{"formula": "(110)-oriented intermetallic Ca3Mg4Sc surface", "sg": "P4/mmm", "case": "8.0 Å thick", "xc": "HSE06", "near-Fermi-level density of states (DOS, window half-width ≈ 0.2 eV) [states/eV per atom]": 0.842}
{"formula": "palladium gallium telluride (Pd8GaTe2)", "sg": "P-1", "case": "(001) surface plane, 12.7 Å thick", "xc": "r2SCAN", "near-Fermi-level density of states (DOS, window half-width ≈ 0.2 eV) [states/eV per atom]": 0.430}
{"formula": "magnesium zinc silicide (Mg2ZnSi)", "case": "thin (010)-oriented layer, thickness ≈ 8 Å, indices referred to the ordered cell, Cd substituted for the outermost Mg", "xc": "BEEF-vdW", "near-Fermi-level density of states (DOS, window half-width ≈ 0.2 eV) [states/eV per atom]": 0.436}
{"formula": "intermetallic Au3Sn4", "sg": "C2/m", "xc": "r2SCAN", "near-Fermi-level density of states (DOS, window half-width ≈ 0.2 eV) [states/eV per atom]": 0.363, "G_H [GPa]": 16.16, "Young's modulus (Voigt–Reuss–Hill average) [GPa]": 45.40, "polycrystalline Poisson's ratio ν (Hill average)": 0.405, "longitudinal sound velocity v_l (polycrystalline) [km s⁻¹]": 3.094, "isotropic aggregate V_S [km s⁻¹]": 1.239}
{"formula": "scandium iridium antimonide (Sc6IrSb2)", "sg": "P-62m", "case": "(10-10) surface plane, 6.6 Å thick", "xc": "PBEsol", "near-Fermi-level density of states (DOS, window half-width ≈ 0.2 eV) [states/eV per atom]": 1.275}
{"formula": "(10-10)-oriented intermetallic Mg2FeGa3 surface", "sg": "P63/mmc", "case": "13.5 Å thick", "xc": "HSE03", "near-Fermi-level density of states (DOS, window half-width ≈ 0.2 eV) [states/eV per atom]": 0.239, "largest single-site spin moment (m_max) [μ_B]": 2.871}
{"formula": "(101)-oriented tetragonal MoO2 surface", "case": "10.4 Å thick", "xc": "vdW-DF2", "near-Fermi-level density of states (DOS, window half-width ≈ 0.2 eV) [states/eV per atom]": 0.854, "spin polarization P close to the Fermi level [%]": 10.13, "largest single-site spin moment (m_max) [μ_B]": 1.521}
{"formula": "(110)-oriented intermetallic VRuCoGa surface", "sg": "F-43m", "case": "6.2 Å thick", "xc": "r2SCAN", "remark": "doubtful", "near-Fermi-level density of states (DOS, window half-width ≈ 0.2 eV) [states/eV per atom]": 0.717, "spin polarization P close to the Fermi level [%]": -13.21, "largest single-site spin moment (m_max) [μ_B]": 1.373}
{"formula": "yttrium carbide (Y3C)", "case": "thin (11-20)-oriented layer, thickness ≈ 7 Å", "xc": "r2SCAN", "near-Fermi-level density of states (DOS, window half-width ≈ 0.2 eV) [states/eV per atom]": 0.807}
{"formula": "manganese rhodium cobalt silicide (MnRhCoSi)", "sg": "F-43m", "case": "(110) surface plane, 8.1 Å thick", "xc": "HSE06", "near-Fermi-level density of states (DOS, window half-width ≈ 0.2 eV) [states/eV per atom]": 0.246, "spin polarization P close to the Fermi level [%]": 31.19, "largest single-site spin moment (m_max) [μ_B]": 4.226}
{"formula": "intermetallic La6In2Al", "sg": "P-62m", "xc": "PBEsol", "near-Fermi-level density of states (DOS, window half-width ≈ 0.2 eV) [states/eV per atom]": 1.331, "G_H [GPa]": 11.12, "Young's modulus (Voigt–Reuss–Hill average) [GPa]": 30.75, "elastic modulus C11 [GPa]": 56.86, "elastic modulus C12 [GPa]": 43.90, "elastic modulus C13 [GPa]": 36.00}
{"formula": "(010)-oriented intermetallic TiMo surface", "sg": "Pmmn", "case": "14.1 Å thick", "xc": "r2SCAN", "near-Fermi-level density of states (DOS, window half-width ≈ 0.2 eV) [states/eV per atom]": 1.097}
{"formula": "tantalum niobium germanide (TaNb2Ge2)", "sg": "P4/mbm", "case": "(100) surface plane, 10.2 Å thick", "xc": "r2SCAN", "near-Fermi-level density of states (DOS, window half-width ≈ 0.2 eV) [states/eV per atom]": 0.514}
{"formula": "Sc4GeTe4", "sg": "C2/m", "xc": "HSE06", "near-Fermi-level density of states (DOS, window half-width ≈ 0.2 eV) [states/eV per atom]": 0.043}
{"formula": "TiNb2Ga4", "sg": "I4/mmm", "case": "(101) surface, 8.4 Å film", "xc": "PBEsol", "near-Fermi-level density of states (DOS, window half-width ≈ 0.2 eV) [states/eV per atom]": 0.665}
{"formula": "intermetallic RuRh4", "sg": "R-3m", "xc": "OFR2", "near-Fermi-level density of states (DOS, window half-width ≈ 0.2 eV) [states/eV per atom]": 1.194}